Calculated properties

[r²SCAN+rVV10] orthorhombic (Pca2_1) ZrO2(111) ferroelectric capacitor with Ru(0001) electrodes at zero bias, 6 cation planes thick, hcp Ru strained to fit the film, abrupt single-domain model, polarization counted from cubic fluorite, with 1/2 F added for each outermost cation at its top interface, polarized away from the top interface, at the interface that the polarization points away from (remark: not checked against measurements): N_contacts/A for O(film)–Ru(electrode) = 13.1 per nm², smallest interatomic separation between film-side O and electrode-side Ru = 2.04 Å, ⟨d⟩ of O(film)–Ru(electrode) contacts = 2.11 Å, N_contacts/A for F(film)–Ru(electrode) = 2.2 per nm², smallest interatomic separation between film-side F and electrode-side Ru = 2.42 Å, ⟨d⟩ of F(film)–Ru(electrode) contacts = 2.42 Å
[r²SCAN+rVV10] orthorhombic (Pca2_1) Hf0.5Zr0.5O2(111) ferroelectric capacitor with Ru(0001) electrodes at zero bias, 6 cation planes thick, ordered alloy, hcp Ru strained to fit the film, abrupt single-domain model, polarization counted from cubic fluorite, with Sn in place of all the outermost cations at its top interface, polarized toward the top interface, at the interface that the polarization points toward (remark: not checked against measurements): N_contacts/A for O(film)–Ru(electrode) = 15.5 per nm², smallest interatomic separation between film-side O and electrode-side Ru = 2.03 Å, ⟨d⟩ of O(film)–Ru(electrode) contacts = 2.10 Å, N_contacts/A for Sn(film)–Ru(electrode) = 19.9 per nm², smallest interatomic separation between film-side Sn and electrode-side Ru = 2.65 Å, ⟨d⟩ of Sn(film)–Ru(electrode) contacts = 3.12 Å